Computed values

We ran HSE06+D3(BJ) on interstitial H near the interface of amorphous SiO2 on monolayer MoS2 (0.4 Å into the monolayer MoS2 from interface 2, bonded to 1 O at charge +1, bonded to 1 S at charge -1) (remark: one site in one model; a metastable level; includes a wider rearrangement of the stack; this method missed its lab check; includes rebonding) and found that its optical charge transition level from 0 to +1 with respect to the VBM of single-layer MoS2, positive upward is 0.67 eV, its E(q = +1, geometry of q = 0) − E(q = +1, relaxed geometry) is 1.31 eV and its ΔQ (+1/0) is 6.4 amu^½ Å.